Simulation summary

Crystal; Space group; Case; Functional; out-of-plane displacement Δz from the bulk site (positive outward) [Å]; in-plane displacement from the bulk position [Å]; q_Bader [e]; Closest Si–Si separation [Å]
TiSi2; Fddd; (101) surface, C54 structure, axes b < a < c, 17.8 Å slab, relaxed in the 1×1 cell, cut between atomic planes 1.03 Å apart, with Si outermost on both sides, for the Si atom 0.41 Å below the outermost atom; r²SCAN; -0.11; 0.11; -0.68; 2.329